the reaction NH2* → NH* + H* on Mo/N-terminated β-Mo2N(001) was studied in rev-vdW-DF2, where its N–H distance in the transition state, breaking bond equals 1.34 Å, its magnitude of the TS imaginary frequency with the slab atoms held fixed equals 1089 1/cm, its total net Bader charge of the adsorbed species in the TS geometry equals -0.77 e and its zero-point vibrational energy correction to the forward reaction barrier equals -0.17 eV.
Within r2SCAN+rVV10, benzene adsorbed on bare θ-TaN(0001), ending in Ta (coverage 1.12 per nm², intact) (remark: the surface is metastable, as it has a lower form) is found to have a surface deformation energy of 0.23 eV, an adsorbate strain energy (distortion/interaction analysis) of 5.96 eV, an adsorbate-surface interaction energy relative to the deformed fragments of -10.18 eV and a nonlocal correlation contribution to the adsorption energy (dispersion) of -0.77 eV.
Within PBEsol on HSE06 geometries, a Ge substitutional on N in hexagonal GaN (charge +1, spin 1, about C3v symmetry, nucleus: Ga with 4 N at 1.94 to 1.97 Å, 3.69 Å from the atom with the most spin, mean of 6 alike) (remark: the isotropic part lacks core polarization) is found to have a ⁶⁹Ga isotropic hyperfine coupling of -4.26 MHz and an axial hyperfine coupling constant b of ⁶⁹Ga (with A∥ = a + 2b) of 0.26 MHz.
Within HSE06 on r2SCAN geometries, an In atom (neighbours O at 2.13, 2.16, 2.17 and 2.17 Å; nearest metal Ga at 3.03 Å; 2.0 Å from the defect) with the most spin in its sphere at an O vacancy (charge +1; the missing O was bonded to 2 In and 2 Zn; nearest metals In at 2.0 Å, Zn at 2.1 Å, Zn at 2.3 Å, In at 2.8 Å and Zn at 3.2 Å) in amorphous In-Ga-Zn oxide (In:Ga:Zn = 1:3:2) (remark: not checked against measurements; a learned potential made the glass; this method's Ga and In couplings were 30 to 70% too small in two measured radicals; the isotropic part lacks core polarization; this form is never the stable one in HSE06) is found to have a ¹¹⁵In isotropic hyperfine coupling constant of 3759 MHz, a ¹¹⁵In A-tensor principal value (smallest by absolute value) of 3680 MHz, a principal hyperfine parameter Aii of ¹¹⁵In (second largest in magnitude) of 3685 MHz and a principal ¹¹⁵In hyperfine coupling constant of greatest magnitude of 3914 MHz.
The reaction O-H* + MoO2Cl2 → O-MoO2Cl* + HCl at a full inhibitor layer of acetic acid (bound by AcOH + OH* → C2H3O2* + H2O; 5.4 per nm²), less one molecule per cell, on amorphous Al2O3 with 7.2 OH per nm² (1.11 nm² cell, gas at 10 Pa) was studied in transition-state theory on HSE06-D3(BJ)//r2SCAN+rVV10 (remark: not checked against measurements; one patch of a glass that a learned potential made; the reference layer relaxed to a lower form; the slab has a lower form; with estimated vibrations), where its Arrhenius activation energy for reaction from the adsorbed state (400 °C) equals 1.35 eV, its base-10 logarithm of the unimolecular rate constant from the adsorbed state in s⁻¹ at 400 °C equals 3.1, its log10 kr (reverse reaction, kr in s⁻¹) at 400 °C equals 8.8, its Arrhenius activation energy for desorption of the gaseous product at 400 °C equals 0.38 eV, its log10 of the desorption rate constant of the gaseous product in s⁻¹ at 400 °C equals 12.8 and its lg of the reactive collision probability at the surface at 400 °C equals -5.6.
[NbO(H3SiO4)(OH)2(H2O)2] in water (octahedral, singlet, ligand bound by 1 O, protonated at O ×3; ligand, in any protonation state: silicate) was studied in B3LYP-D4/C-PCM with 12 explicit outer waters, where its mean Nb–O_ligand bond distance equals 1.993 Å, its d_avg(Nb=O) equals 1.737 Å, its Nb–O(H) bond length (avg.) equals 1.970 Å, its Nb–water bond distance (avg.) equals 2.357 Å, its nHB donated to outer-shell waters equals 8 and its number of solute–outer water hydrogen bonds with the solute as acceptor equals 6.
Within PBE0-D3(BJ)/SMD//B3LYP-D4 with no outer waters, [TiCl4(H2O)2] + Cl⁻ = [TiCl5(H2O)]⁻ + H2O in water (remark: the same calculation in ωB97M-V/SMD missed its lab check; the method's mean absolute error on like measurements is 8.8 log units) is found to have a log10 of the stability constant at 25 °C of 6.5.
Within ωB97M-V/SMD//B3LYP-D4 with no outer waters and a literature proton hydration energy, the aqueous equilibrium [WO2(OH)2(H2O)2] ⇌ [WO3(OH)]⁻ + 2 H2O + H⁺ (remark: this method missed its lab check; the method's mean absolute error on like measurements is 4.1 log units) is found to have an ionisation constant pKa at 25 °C of -0.6 and a standard Gibbs free energy of reaction at 25 °C of -3.5 kJ mol⁻¹.
Within transition-state theory on optB88-vdW//r2SCAN+rVV10 (no better than guessing on published processes), the initial uptake of HfI4 after the inhibitor butanal (100 Pa; a layer with a one-molecule gap in each cell wherever it stays) on bare W(110) surface relative to amorphous SiO2 with 4.1 OH nm⁻² (precursor at 10 Pa) (remark: r2SCAN+rVV10 missed its lab check on sticking probabilities; first steps on ideal surfaces, not a film's selectivity; one patch of a glass that a learned potential made; the reference surface relaxed to a lower form; the slab has a lower form; this approach missed its lab check on selectivity; uptake on W(110) may be too low) is found to have a log10 of the ratio of the uptake rate on W(110) to that on SiO2 at 150 °C of 0.0.
The reaction Si-H + HBr → Si-Br + H2 of one molecule with one Si-H bond in hydrogenated amorphous silicon nitride (SiN:H) with 20% H (modelled as Si44N62H26) (at one 1.48 Å bond picked as typical, with the attacked Si bonded to 2 H and 2 N, and the leaving H to 1 Si, with the molecule beside it, before it reacts) was studied in r2SCAN+rVV10 (remark: the glass is a bond-switching model), where its distance between the attacked Si and the leaving H equals 1.52 Å, its distance of the molecule's bromine atom from the attacked silicon atom equals 3.13 Å, its separation of the migrating hydrogen from the molecule-derived bromine equals 1.48 Å and its H–H distance between the leaving and transferred atoms equals 1.27 Å.
Within LAK on r2SCAN geometries, an In atom (bonded to 4 O and 1 H; to 4 O without the defect; 1.98 Å from the defect) at an O vacancy holding two H (charge +2; as one H on metal and a hydroxyl; the missing O was bonded to 2 In and 1 Ga; nearest metals Ga at 1.7 Å, In at 2.0 Å, In at 2.3 Å, In at 3.6 Å and Zn at 4.6 Å) in a-InGaZnO4 (low density, 4.75 g/cc) (remark: such values missed their lab check, which had only other elements; a learned potential made the glass) is found to have a ¹¹⁵In quadrupolar coupling constant C_Q of 177 MHz.
Mo(N(CH3)2)4 adsorbed on Mo(111) was studied in detailed balance with unit sticking on r2SCAN+rVV10//rev-vdW-DF2 (remark: the same calculation in rev-vdW-DF2 missed its lab check on binding energies), where its log10 of the desorption rate constant in s⁻¹ at 200 °C equals -20.4, its log10 of the desorption rate constant in s⁻¹ at 300 °C equals -13.2 and its log10 of the desorption rate constant in s⁻¹ at 400 °C equals -8.1.